Computed values

reaction Ir(C2H4)2(acac)* → Ir(C2H4)(acac)* + C2H4* on Ir(211) precovered with 7.7 CO per nm², 1.82 nm² cell, acac: acetylacetonate by rev-vdW-DF2 (remark: DFT didn't follow the whole path) => dTS(Ir-C), breaking bond 2.61 Å, imaginary frequency of the transition state (magnitude, rigid slab) 194 cm⁻¹, q_Bader(ads) at the TS 0.53 e, ZPE correction to the forward barrier -0.05 eV